First-principles data

formula	symmetry	theory	result
Y2Rh9B6	No. 191	DFT-r2SCAN	average Bader volume of Y 15.3 Å³; average Bader volume of Rh 17.1 Å³; average Bader volume of B 7.4 Å³
TiMn12	No. 115	DFT-r2SCAN	μ_0M_s 0.11 T; spin polarization at EF -8 %